Relaxed structures from a DFT study of an ordered monolayer of the sulfonic acid C6H6O3S (R-SO3H → RSO3* + H*, R = phenyl, H* on a surface anion) on bare rutile TiO2(110)

They can include metastable forms, forms that only their symmetry keeps from distorting, and reference structures, such as a clean host or a free molecule. Many lattices were held, and may come from another functional. Learned potentials proposed many of the starting structures, and made any amorphous part.

A slab (12 C, 16 H, 32 O, 2 S and 12 Ti atoms), relaxed in rev-vdW-DF2 with the first 18 atoms held:
74
Lattice="-6.2106 3.4867 0 -4.7614 -3.4867 0 0 0 36" pbc="T T F"
H -10.278 0.504 1
H -7.898 2.247 1
H -7.152 -0.232 1.433
H -4.771 1.511 1.433
O -8.488 1.582 1.391
O -6.107 3.325 1.391
O -6.676 -0.872 2.001
O -4.296 0.872 2.001
Ti -2.381 -1.743 3.27
O -4.321 -1.591 3.27
O -9.032 -0.152 3.27
Ti -5.486 0 3.27
Ti 0 0 3.27
O -1.94 0.152 3.27
O -6.651 1.591 3.27
Ti -3.105 1.743 3.27
O -6.676 -0.872 4.538
O -4.296 0.872 4.538
O -10.96 -0.002 5.317
O -8.57 1.738 5.317
Ti -9.761 0.866 6.532
O -4.72 -1.029 6.56
O -8.608 -0.727 6.554
O -2.343 0.709 6.566
Ti -4.289 0.865 6.554
O -6.22 1.025 6.556
Ti -7.388 2.614 6.55
Ti -6.665 -0.875 6.688
O -10.938 -0.018 7.874
O -8.584 1.738 7.878
O -4.296 0.873 8.542
O -6.678 -0.851 8.559
Ti -4.767 -3.467 9.774
O -1.914 0.178 9.787
O -6.66 1.573 9.847
Ti -8.58 1.728 9.793
O -4.32 -1.61 9.896
O -9.016 -0.129 9.927
Ti -5.434 0.051 9.916
Ti -3.152 1.698 9.882
O -4.271 0.86 11.066
O -6.664 -0.891 11.183
O -2.282 -1.453 11.867
O -6.363 3.314 11.876
H -6.421 -1.288 12.046
S -1.25 -0.762 12.701
H -4.713 2 13.275
O -1.843 0.259 13.568
C -6.765 1.474 13.715
C -5.383 1.375 13.866
H -8.74 0.793 14.315
C -7.661 0.677 14.44
C -4.888 0.444 14.779
H -3.812 0.327 14.898
H -1.314 0.136 15.271
C -7.145 -0.232 15.359
C -5.761 -0.341 15.531
H -7.83 -0.835 15.959
O -0.759 -0.009 16.093
H -5.348 -1.047 16.253
O -2.797 -1.215 16.848
S -1.585 -0.591 17.329
H -4.133 0.678 17.822
O -6.834 2.142 18.089
C -2.018 0.854 18.258
C -3.357 1.242 18.344
H -4.722 -2.23 18.806
C -5.765 -1.921 18.909
C -8.448 -1.125 19.111
H -9.494 -0.82 19.171
C -6.11 -0.804 19.665
C -7.448 -0.41 19.769
H -5.329 -0.227 20.165
H -7.705 0.477 20.351

A slab (12 C, 16 H, 32 O, 2 S and 12 Ti atoms), relaxed in rev-vdW-DF2 with the first 18 atoms held:
74
Lattice="-6.2106 3.4867 0 -4.7614 -3.4867 0 0 0 36" pbc="T T F"
H -10.278 0.504 1
H -7.898 2.247 1
H -7.152 -0.232 1.433
H -4.771 1.511 1.433
O -8.488 1.582 1.391
O -6.107 3.325 1.391
O -6.676 -0.872 2.001
O -4.296 0.872 2.001
Ti -2.381 -1.743 3.27
O -4.321 -1.591 3.27
O -9.032 -0.152 3.27
Ti -5.486 0 3.27
Ti 0 0 3.27
O -1.94 0.152 3.27
O -6.651 1.591 3.27
Ti -3.105 1.743 3.27
O -6.676 -0.872 4.538
O -4.296 0.872 4.538
O -8.557 1.719 5.317
O -6.186 3.466 5.317
O -4.709 -1.04 6.537
O -2.336 0.695 6.54
Ti -9.751 0.853 6.532
Ti -7.366 2.596 6.55
O -8.598 -0.738 6.575
Ti -4.268 0.849 6.551
O -6.214 1.01 6.581
Ti -6.651 -0.895 6.683
O -2.382 -1.74 7.874
O -10.944 -0.011 7.877
O -4.251 0.832 8.538
O -6.63 -0.929 8.556
Ti -10.939 -0.014 9.792
O -6.636 1.535 9.774
Ti -8.542 1.697 9.773
O -4.293 -1.645 9.935
O -8.989 -0.163 9.884
Ti -5.401 0.011 9.88
O -1.887 0.141 9.856
Ti -3.119 1.66 9.908
O -4.285 0.857 11.059
O -6.653 -0.88 11.179
O -8.383 1.879 11.882
O -6.249 3.146 11.863
H -6.901 -0.492 12.045
S -7.289 2.475 12.705
H -3.808 -0.196 13.19
O -6.704 1.461 13.587
C -1.757 0.256 13.703
C -3.136 0.417 13.791
H -4.536 -2.613 14.374
C -5.617 -2.466 14.46
C -3.628 1.378 14.672
H -4.702 1.524 14.752
C -6.131 -1.527 15.349
H -6.835 1.686 15.298
C -7.516 -1.361 15.458
H -5.446 -0.941 15.965
O -2.921 -1.524 16.213
H -7.921 -0.66 16.187
O -6.663 1.743 16.29
S -8.015 1.849 17.123
C -1.589 -0.15 18.047
H -10.399 -0.294 18.14
H -3.722 0.221 18.068
O -8.009 0.763 18.077
C -2.744 0.529 18.446
C -5.081 -3.255 18.482
C -4.973 -2.164 19.345
C -7.379 -1.876 19.315
H -8.267 -1.322 19.621
H -3.983 -1.851 19.685
C -6.117 -1.48 19.763
H -6.026 -0.62 20.43

A slab (12 C, 16 H, 32 O, 2 S and 12 Ti atoms), relaxed in rev-vdW-DF2 with the first 18 atoms held:
74
Lattice="4.7614 3.4867 0 -3.8299 5.23 0 0 0 36" pbc="T T F"
H -3.136 5.734 1
H -0.756 7.477 1
H -0.01 4.998 1.433
H 2.371 6.741 1.433
O -1.346 6.812 1.391
O 1.035 8.555 1.391
O -1.915 2.615 2.001
O 0.466 4.358 2.001
Ti 0 0 3.27
Ti 2.381 1.743 3.27
O 0.441 1.895 3.27
Ti -0.725 3.487 3.27
O 2.821 3.639 3.27
O -1.89 5.078 3.27
Ti 1.656 5.23 3.27
O 0.491 6.821 3.27
O -1.915 2.615 4.538
O 0.466 4.358 4.538
O -3.796 5.215 5.318
O -1.43 6.953 5.32
O 0.048 2.447 6.548
O 2.425 4.188 6.525
Ti -2.611 6.083 6.546
Ti -0.226 7.831 6.538
Ti -1.892 2.591 6.558
O -1.469 4.492 6.586
O 0.933 6.251 6.565
Ti 0.492 4.34 6.68
O 4.738 3.506 7.888
O -1.406 6.957 7.876
O 0.522 4.337 8.547
O 2.874 6.025 8.535
O 0.52 1.906 9.847
O -1.897 5.016 9.761
Ti -3.816 5.223 9.806
Ti -1.394 6.902 9.768
Ti -0.739 3.404 9.858
Ti 1.753 5.229 9.932
O 0.54 6.822 9.905
O 2.825 3.57 9.979
O -1.868 2.6 11.064
O 0.43 4.383 11.155
O 0.161 0.253 11.894
H 0.012 4.906 11.875
O -1.406 6.492 11.879
S -2.521 5.965 12.735
H 2.379 3.41 12.984
O -2.071 4.914 13.635
C 0.804 2.108 13.705
C 1.55 3.291 13.683
C -0.249 1.918 14.598
C 1.206 4.307 14.575
H 3.948 4.472 14.608
H 1.753 5.25 14.554
H -3.04 4.348 15.042
C -0.551 2.93 15.502
C 0.168 4.126 15.491
O 1.034 7.45 15.667
H -1.36 2.764 16.212
H -0.094 4.928 16.183
O 3.536 3.686 17.14
S 0.982 8.255 17.054
O -2.557 5.531 17.167
H -1.614 3.245 18.241
C 0.991 6.941 18.246
H -1.157 6.984 18.441
C 2.202 6.372 18.649
C -0.23 6.524 18.78
C 2.183 5.343 19.589
C -0.233 5.498 19.726
H 3.12 4.873 19.891
C 0.968 4.906 20.124
H -1.182 5.154 20.142
H 0.958 4.095 20.858

A slab (12 C, 18 H, 45 O, 2 S and 18 Ti atoms), relaxed in rev-vdW-DF2 with the first 27 atoms held:
95
Lattice="-8.5913 1.7433 0 1.4492 -6.9734 0 0 0 36" pbc="T T F"
H -6.449 -4.726 1
H -4.068 -2.983 1
H -1.687 -1.239 1
H -3.322 -5.462 1.433
H -0.941 -3.719 1.433
O -4.658 -3.648 1.391
O -2.277 -1.905 1.391
H -7.152 -0.232 1.433
O -8.488 1.582 1.391
O -0.466 -4.358 2.001
O -6.676 -0.872 2.001
O -4.296 0.872 2.001
O -5.202 -5.382 3.27
Ti -1.656 -5.23 3.27
O -2.821 -3.639 3.27
Ti -4.761 -3.487 3.27
Ti 0.725 -3.487 3.27
O -6.701 -3.335 3.27
O -0.441 -1.895 3.27
Ti -2.381 -1.743 3.27
O -4.321 -1.591 3.27
Ti -5.486 0 3.27
Ti 0 0 3.27
O -1.94 0.152 3.27
O -0.466 -4.358 4.538
O -6.676 -0.872 4.538
O -4.296 0.872 4.538
O -4.74 -3.484 5.307
O -2.363 -1.75 5.319
O -8.576 1.733 5.31
O -0.894 -6.26 6.545
Ti -5.943 -4.359 6.511
O -0.016 -2.471 6.547
O -6.218 1.021 6.543
Ti -0.46 -4.379 6.573
O -2.392 -4.214 6.552
O -7.101 -2.772 6.551
Ti -3.543 -2.609 6.561
O -4.726 -1.03 6.56
Ti -6.664 -0.865 6.576
Ti -1.179 -0.893 6.582
Ti -4.284 0.868 6.631
O -4.728 -3.511 7.855
O -2.362 -1.744 7.895
O -8.578 1.738 7.866
O -0.481 -4.368 8.53
O -6.678 -0.838 8.523
O -2.825 -6.104 8.562
Ti -7.86 -1.76 9.675
O -5.203 -5.411 9.81
Ti -7.121 -5.229 9.789
Ti -4.729 -3.488 9.757
O -6.683 -3.317 9.756
O -4.323 -1.605 9.849
O -2.801 -3.62 9.912
O -0.429 -1.877 9.899
Ti -2.372 -1.723 9.893
Ti -5.437 0.038 9.936
O -1.914 0.171 9.878
Ti -1.685 -5.264 9.98
O -0.407 -4.341 11.101
O -6.679 -0.935 11.107
O -4.302 0.871 11.108
O -4.886 -3.663 11.796
O -6.954 -4.973 11.895
O -2.445 -1.605 11.889
H -6.545 -1.529 11.899
H -0.525 -3.815 11.972
S -6.077 -4.012 12.639
H -6.998 0.195 13.016
O -6.747 -2.802 13.098
O -0.667 -2.756 13.12
H -3.175 0.515 13.119
S -2.009 -2.16 13.229
O -3.01 -3.037 13.797
C -6.728 0.709 13.935
C -5.485 -4.891 14.046
C -2.609 0.405 14.047
C -1.891 -0.762 14.305
H -1.722 -4.64 14.811
H -6.07 -1.064 14.948
C -1.153 -5.55 15.004
C -6.222 0.014 15.032
C -5.21 -4.196 15.224
H -5.378 -3.121 15.28
C -1.175 -0.939 15.495
H -0.616 -1.861 15.666
C -0.437 -5.708 16.191
C -5.928 0.694 16.215
C -4.702 -4.903 16.312
C -1.174 0.088 16.437
H -0.434 -4.905 16.933
H -5.517 0.149 17.069
H -4.471 -4.371 17.238
H -0.606 -0.032 17.362

A slab (12 C, 18 H, 45 O, 2 S and 18 Ti atoms), relaxed in rev-vdW-DF2 with the first 27 atoms held:
95
Lattice="7.142 5.2301 0 -3.8299 5.23 0 0 0 36" pbc="T T F"
H -3.136 5.734 1
H -0.756 7.477 1
H 1.625 9.221 1
H -0.01 4.998 1.433
H 2.371 6.741 1.433
O -1.346 6.812 1.391
H 4.751 8.485 1.433
O 1.035 8.555 1.391
O 3.415 10.299 1.391
O -1.915 2.615 2.001
O 0.466 4.358 2.001
O 2.846 6.102 2.001
Ti 0 0 3.27
Ti 2.381 1.743 3.27
O 0.441 1.895 3.27
Ti -0.725 3.487 3.27
Ti 4.761 3.487 3.27
O 2.821 3.639 3.27
O -1.89 5.078 3.27
Ti 1.656 5.23 3.27
O 5.202 5.382 3.27
O 0.491 6.821 3.27
Ti 4.037 6.973 3.27
O 2.871 8.565 3.27
O -1.915 2.615 4.538
O 0.466 4.358 4.538
O 2.846 6.102 4.538
O -3.804 5.229 5.304
O -1.433 6.968 5.319
O 0.943 8.706 5.303
O 4.8 5.944 6.547
Ti 2.141 9.585 6.479
O 0.038 2.46 6.551
Ti -1.897 2.613 6.581
O 2.416 4.201 6.552
Ti 0.479 4.351 6.618
O -1.461 4.503 6.551
Ti -2.6 6.109 6.593
Ti 2.855 6.091 6.577
O 0.92 6.246 6.551
Ti -0.264 7.819 6.58
O 3.3 7.992 6.555
O 0.946 8.709 7.849
O -3.812 5.229 7.855
O -1.429 6.964 7.894
O -1.883 2.628 8.537
O 2.837 6.083 8.53
O 0.466 4.36 8.558
O 5.198 5.396 9.736
Ti 4.051 6.959 9.684
Ti 0.945 8.721 9.737
Ti 0.005 0.014 9.758
O 2.888 8.565 9.802
O 0.454 1.89 9.897
O 2.845 3.642 9.886
O -1.894 5.075 9.901
Ti 1.618 5.177 9.94
O 0.515 6.832 9.882
Ti -0.671 3.512 9.96
Ti -1.42 6.96 9.961
O 0.483 4.343 11.094
O 2.882 6.134 11.114
O 5.197 7.814 11.124
O 4.922 3.694 11.831
O 6.889 5.177 11.834
H 2.601 6.645 11.912
O -1.366 6.958 11.899
H 4.768 8.151 11.952
S 2.301 9.359 12.592
O 3.166 8.248 12.978
S -0.828 6.299 13.18
O 0.62 6.34 13.234
H 0.655 2.837 13.335
H 3.496 5.056 13.306
O -1.46 5.005 13.368
C 5.526 4.923 14.041
C 4.185 5.304 14.115
C 1.191 2.855 14.287
C 2.386 2.151 14.449
H -3.486 4.889 14.961
C 6.441 5.196 15.063
H -0.239 4.142 15.234
C 3.754 6.003 15.242
H 2.712 6.323 15.296
C 0.697 3.596 15.363
H 0.215 6.881 15.739
C -0.731 7.42 15.652
C 5.988 5.885 16.186
C 4.652 6.294 16.27
C 1.392 3.633 16.572
C 2.595 2.936 16.716
H -0.453 0.895 16.988
H 4.311 6.849 17.147
H 0.998 4.218 17.408
H 3.152 2.984 17.655

A slab (12 C, 18 H, 45 O, 2 S and 18 Ti atoms), relaxed in rev-vdW-DF2 with the first 27 atoms held:
95
Lattice="-8.5913 1.7433 0 1.4492 -6.9734 0 0 0 36" pbc="T T F"
H -6.449 -4.726 1
H -4.068 -2.983 1
H -1.687 -1.239 1
H -3.322 -5.462 1.433
H -0.941 -3.719 1.433
O -4.658 -3.648 1.391
O -2.277 -1.905 1.391
H -7.152 -0.232 1.433
O -8.488 1.582 1.391
O -0.466 -4.358 2.001
O -6.676 -0.872 2.001
O -4.296 0.872 2.001
O -5.202 -5.382 3.27
Ti -1.656 -5.23 3.27
O -2.821 -3.639 3.27
Ti -4.761 -3.487 3.27
Ti 0.725 -3.487 3.27
O -6.701 -3.335 3.27
O -0.441 -1.895 3.27
Ti -2.381 -1.743 3.27
O -4.321 -1.591 3.27
Ti -5.486 0 3.27
Ti 0 0 3.27
O -1.94 0.152 3.27
O -0.466 -4.358 4.538
O -6.676 -0.872 4.538
O -4.296 0.872 4.538
O -4.74 -3.486 5.306
O -2.362 -1.75 5.319
O -8.576 1.73 5.309
O -0.893 -6.26 6.542
Ti -5.946 -4.362 6.51
O -7.101 -2.773 6.548
O -0.015 -2.473 6.549
O -6.218 1.019 6.545
Ti -0.46 -4.38 6.574
O -2.39 -4.215 6.551
Ti -3.544 -2.611 6.558
O -4.726 -1.03 6.558
Ti -6.665 -0.867 6.574
Ti -1.18 -0.895 6.586
Ti -4.284 0.866 6.625
O -4.727 -3.511 7.85
O -2.364 -1.744 7.895
O -8.581 1.74 7.865
O -0.476 -4.373 8.533
O -6.677 -0.845 8.522
O -2.817 -6.105 8.557
Ti -4.727 -3.494 9.75
Ti -7.846 -1.778 9.68
O -5.196 -5.412 9.79
O -6.68 -3.319 9.756
O -4.324 -1.611 9.844
Ti -8.562 1.724 9.794
O -2.8 -3.626 9.907
O -0.434 -1.884 9.892
Ti -2.37 -1.724 9.896
Ti -5.433 0.028 9.92
O -1.913 0.166 9.891
Ti -1.686 -5.265 9.977
O -0.404 -4.335 11.109
O -6.683 -0.912 11.105
O -4.297 0.858 11.097
O -4.876 -3.692 11.794
O -6.95 -4.985 11.867
O -2.468 -1.643 11.903
H -6.596 -1.433 11.949
H -0.498 -3.777 11.96
S -6.071 -4.028 12.627
H -0.764 -6.306 12.938
H -5.71 0.723 12.862
O -6.76 -2.833 13.088
O -0.617 -2.679 13.112
S -2.026 -2.257 13.218
O -2.921 -3.288 13.69
C -6.11 0.95 13.849
C -5.516 -4.936 14.033
C -2.211 0.405 13.996
C -2.121 -0.928 14.389
H -0.927 -4.535 14.672
H -5.077 -0.667 14.827
C -0.861 -5.579 14.978
C -5.745 0.188 14.956
C -5.991 -4.571 15.293
H -6.65 -3.71 15.4
C -2.135 -1.294 15.742
H -2.089 -2.349 16.021
C -6.225 0.526 16.225
C -0.875 -5.929 16.328
C -5.612 -5.342 16.393
C -2.237 -0.298 16.71
H -0.963 -5.15 17.09
H -5.936 -0.076 17.09
H -5.983 -5.076 17.386
H -2.254 -0.573 17.768

A slab (6 C, 10 H, 29 O, 1 S and 12 Ti atoms), relaxed in rev-vdW-DF2 with the first 18 atoms held:
58
Lattice="-6.2106 3.4867 0 -4.7614 -3.4867 0 0 0 36" pbc="T T F"
H -10.278 0.504 1
H -7.898 2.247 1
H -7.152 -0.232 1.433
H -4.771 1.511 1.433
O -8.488 1.582 1.391
O -6.107 3.325 1.391
O -6.676 -0.872 2.001
O -4.296 0.872 2.001
Ti -2.381 -1.743 3.27
O -4.321 -1.591 3.27
O -9.032 -0.152 3.27
Ti -5.486 0 3.27
Ti 0 0 3.27
O -1.94 0.152 3.27
O -6.651 1.591 3.27
Ti -3.105 1.743 3.27
O -6.676 -0.872 4.538
O -4.296 0.872 4.538
O -10.957 -0.005 5.314
O -8.567 1.734 5.313
Ti -9.758 0.865 6.53
Ti -7.379 2.604 6.547
O -4.718 -1.033 6.554
O -8.608 -0.73 6.557
O -2.341 0.706 6.559
Ti -4.274 0.868 6.556
O -6.219 1.023 6.557
Ti -6.652 -0.877 6.683
O -10.939 -0.015 7.87
O -8.583 1.739 7.875
O -4.29 0.858 8.539
O -6.671 -0.86 8.556
Ti -4.755 -3.471 9.769
O -1.908 0.173 9.795
O -6.651 1.567 9.831
Ti -8.568 1.722 9.792
O -4.312 -1.615 9.899
O -9.01 -0.135 9.914
Ti -5.435 0.039 9.928
Ti -3.15 1.688 9.868
O -4.271 0.862 11.065
O -6.667 -0.897 11.183
O -2.239 -1.485 11.863
O -6.334 3.302 11.865
H -6.458 -1.358 12.027
S -1.282 -0.667 12.679
H -4.773 1.991 13.277
O -1.931 0.426 13.38
C -6.836 1.644 13.824
C -5.462 1.425 13.905
H -8.825 1.07 14.47
C -7.751 0.897 14.578
H -3.918 0.235 14.807
C -4.992 0.428 14.765
C -7.267 -0.09 15.431
C -5.891 -0.327 15.52
H -7.969 -0.695 16.01
H -5.521 -1.121 16.173

A slab (6 C, 10 H, 29 O, 1 S and 12 Ti atoms), relaxed in rev-vdW-DF2 with the first 18 atoms held:
58
Lattice="4.7614 3.4867 0 -3.8299 5.23 0 0 0 36" pbc="T T F"
H -3.136 5.734 1
H -0.756 7.477 1
H -0.01 4.998 1.433
H 2.371 6.741 1.433
O -1.346 6.812 1.391
O 1.035 8.555 1.391
O -1.915 2.615 2.001
O 0.466 4.358 2.001
Ti 0 0 3.27
Ti 2.381 1.743 3.27
O 0.441 1.895 3.27
Ti -0.725 3.487 3.27
O 2.821 3.639 3.27
O -1.89 5.078 3.27
Ti 1.656 5.23 3.27
O 0.491 6.821 3.27
O -1.915 2.615 4.538
O 0.466 4.358 4.538
O -3.813 5.217 5.314
O -1.42 6.97 5.314
O 0.04 2.45 6.542
Ti -2.612 6.096 6.529
Ti -0.23 7.84 6.545
O 2.424 4.195 6.567
Ti 0.481 4.34 6.564
O -1.453 4.51 6.552
O 0.911 6.241 6.577
Ti -1.899 2.61 6.686
O 2.376 1.742 7.877
O -3.789 5.222 7.866
O 0.463 4.306 8.542
O -1.892 2.638 8.561
Ti 2.387 1.775 9.779
O 2.864 3.649 9.806
Ti -3.775 5.196 9.773
Ti 1.603 5.183 9.828
O 0.498 6.799 9.791
O 0.458 1.865 9.925
O -1.86 5.089 9.934
Ti -0.663 3.503 9.984
O 0.509 4.356 11.073
O 2.838 6.058 11.18
O 0.862 8.496 11.848
O 2.577 1.975 11.898
H 2.974 5.53 12.008
S 3.493 2.874 12.66
O 2.855 4.052 13.225
H -0.721 5.314 13.306
C -0.055 5.753 14.05
C 0.3 7.1 13.966
H -3.309 5.259 14.776
C 1.185 7.691 14.875
H 0.237 3.921 15.142
C 0.489 4.982 15.079
C 1.722 6.905 15.891
C 1.372 5.554 15.995
H -2.34 3.862 16.603
H 1.807 4.94 16.786

A slab (6 C, 10 H, 29 O, 1 S and 12 Ti atoms), relaxed in rev-vdW-DF2 with the first 18 atoms held:
58
Lattice="-6.2106 3.4867 0 -4.7614 -3.4867 0 0 0 36" pbc="T T F"
H -10.278 0.504 1
H -7.898 2.247 1
H -7.152 -0.232 1.433
H -4.771 1.511 1.433
O -8.488 1.582 1.391
O -6.107 3.325 1.391
O -6.676 -0.872 2.001
O -4.296 0.872 2.001
Ti -2.381 -1.743 3.27
O -4.321 -1.591 3.27
O -9.032 -0.152 3.27
Ti -5.486 0 3.27
Ti 0 0 3.27
O -1.94 0.152 3.27
O -6.651 1.591 3.27
Ti -3.105 1.743 3.27
O -6.676 -0.872 4.538
O -4.296 0.872 4.538
O -10.954 -0.008 5.315
O -8.565 1.734 5.316
Ti -9.756 0.864 6.533
Ti -7.376 2.609 6.546
O -4.716 -1.034 6.553
O -8.607 -0.731 6.562
O -2.34 0.704 6.558
Ti -4.278 0.859 6.556
O -6.217 1.022 6.562
Ti -6.659 -0.879 6.69
O -10.943 -0.007 7.872
O -8.58 1.736 7.879
O -4.286 0.852 8.543
O -6.668 -0.87 8.557
Ti -4.746 -3.461 9.776
O -1.912 0.161 9.817
O -6.641 1.569 9.827
Ti -8.55 1.729 9.785
O -4.296 -1.609 9.908
O -9.005 -0.136 9.915
Ti -5.429 0.037 9.94
Ti -3.157 1.694 9.872
O -4.278 0.868 11.074
O -6.659 -0.909 11.179
O -6.323 3.341 11.844
O -2.163 -1.542 11.921
H -6.455 -1.427 11.994
S -1.271 -0.616 12.676
O -1.954 0.516 13.28
H -7.798 0.088 13.433
C -6.722 1.892 13.936
C -7.046 0.543 14.08
H -10.267 0.076 14.584
C -5.749 2.508 14.731
C -6.37 -0.209 15.046
H -6.597 -1.272 15.145
C -5.085 1.746 15.688
C -5.392 0.39 15.842
H -4.313 2.209 16.306
H -4.856 -0.207 16.584
